Pt2S2Y7 [Imm2, #44] / DFT-r2SCAN / elastic stiffness C44: 27.6 GPa / elastic stiffness C55: 44.8 GPa / elastic stiffness C66: 44.1 GPa
CoGa6Rh5 [Immm, #71] / DFT-r2SCAN (remark: metallic, and in good metals electrons carry most of the heat) / Pugh ratio (K/G): 2.90 / longitudinal sound velocity vL: 5.31 km s⁻¹ / vt: 2.58 km s⁻¹ / average sound velocity: 2.90 km s⁻¹ / Debye temperature (ΘD): 365 K / minimal lattice thermal conductivity (k_min): 1.0 W/m·K
Br6SnV2 [C2/m, #12] / r2SCAN+U+rVV10 shifted to the HSE06 gap / index of refraction at 589 nm for light polarized 38° from the c-axis: 2.12 / refractive index nb at 589 nm: 2.20 / n(589 nm) at 51° from the a axis: 2.25
Ga6Ge2Pd [P-62m, #189] / DFT-r2SCAN / occupation n_4s per Ge atom: 1.3 / barycentre of the filled part of the Ge 4s band referenced to the Fermi energy: -8.37 eV / occupation n_4p per Ge atom: 2.7 / barycentre of the filled part of the Ge 4p band referenced to the Fermi energy: -3.78 eV